Simulation summary

Compound & Symmetry & Functional & Result \\
\hline
RbNa2P & Pmmn & PBEsol+D3(BJ) & Debye temperature (elastic) 210.6 K \\
Sb2SiO5 & Cmc21 & GGA-PBEsol & Debye temperature (elastic) 381.9 K; hole effective mass (harmonic mean over directions) 1.806 mₑ \\
RuNiRh & I4mm, No. 107 & GGA-PBEsol & Debye temperature (elastic) 511.0 K \\
In₂SeBr₄ & I4/mmm, No. 139 & rev-vdW-DF2 & Debye temperature (elastic) 130.7 K \\
La₂AgMg & Amm2, No. 38 & r²SCAN & Debye temperature (elastic) 165.3 K \\
ScInO₃ & Pnma, No. 62 & SevenNet-0+D3(BJ) (machine-learned potential) & Debye temperature (elastic) 472.8 K \\
Al5PAs2Sb2 & Imm2 & PET-OMat-S (machine-learned potential) & Debye temperature (elastic) 352.2 K \\
V2W3C5 & Amm2 & GGA-PBEsol & Debye temperature (elastic) 663.1 K \\
NbNi & P4/mmm, No. 123 & GGA-PBEsol & Debye temperature (elastic) 346.2 K \\
Al₄NP₂As & Pmm2, No. 25 & GFN1-xTB (tight binding) & Debye temperature (elastic) 418.3 K \\
TiZnIr₂ & P4/mmm, No. 123 & PET-OMAD-S (machine-learned potential) & Debye temperature (elastic) 305.2 K \\
In₄PSb₃ & R3m, No. 160 & GGA-PBEsol & Debye temperature (elastic) 206.8 K \\
Ta₂MoSi₆ & C222, No. 21 & GGA-PBEsol & Debye temperature (elastic) 586.0 K \\
BaAgZn₂Ga & Imm2, No. 44 & GGA-PBEsol & Debye temperature (elastic) 189.4 K \\
Cu₂PtAl₃ & Cmmm, No. 65 & GGA-PBEsol & Debye temperature (elastic) 352.6 K \\
Y₂TiAlC & P4/mmm, No. 123 & PET-OMAD-S (machine-learned potential) & Debye temperature (elastic) 480.5 K \\
SrAl₂SnO₆ & R3̄, No. 148 & GGA-PBEsol & Debye temperature (elastic) 520.0 K \\
ZnCd4S4Te & I-4 & GGA-PBEsol & Debye temperature (elastic) 220.6 K \\
KLaSnF₆ & P3, No. 143 & r²SCAN & Debye temperature (elastic) 277.1 K \\
ZrLiSi & P6̄m2, No. 187 & HSE & Debye temperature (elastic) 565.1 K \\
TeSe & C2, No. 5 & GGA-PBEsol & Debye temperature (elastic) 197.4 K \\
MgHg₂Zn₂Se₅ & I4̄m2, No. 119 & GGA-PBEsol & Debye temperature (elastic) 195.8 K \\
MgSc₂Sn & P4/mmm, No. 123 & HSE & Debye temperature (elastic) 364.9 K \\
InGa₆P₇ & Imm2, No. 44 & MACE-MPA-0 (machine-learned potential) & Debye temperature (elastic) 373.0 K \\